Computed values

We ran r²SCAN on V₂B₃ [Cmcm] (NM calculation) and found that its computed energy gap is 0.00 eV. When ordered Hg₀.₂₅Cd₀.₇₅S [P4̄3m] is calculated with HSE, the computed energy gap is 1.66 eV. We ran HSE on KNa₇Ba₄Mg₄(PO₄)₈ [P1] and found that its computed energy gap is 7.03 eV. When HfTi3C4 [Pm-3m] is calculated with r²SCAN, the computed energy gap is 0.00 eV. When IrSbI [P3̄m1] is calculated with HSE, the computed energy gap is 1.35 eV. We ran GW (G₀W₀@r2SCAN) on orthorhombic zinc germanium dinitride (start: r²SCAN) and found that its computed energy gap is 3.45 eV. When it is measured, the band gap is 3.3 eV (orthorhombic). When K2Si2O5 [Pccn] is calculated with HSE, the computed energy gap is 6.29 eV. When SrMgS₂ [R3̄m] is calculated with HSE, the computed energy gap is 3.57 eV. We ran HSE on Ba2MgH6 [P-3m1] and found that its computed energy gap is 3.61 eV. We ran r2SCAN+rVV10 on TlAlO₃ [Pnma] and found that its computed energy gap is 1.26 eV. When Tl₃In(SO₄)₄F₄ [P1̄] is calculated with HSE, the computed energy gap is 3.90 eV. When CaMgW2O8 [P21/c] is calculated with HSE, the computed energy gap is 6.62 eV.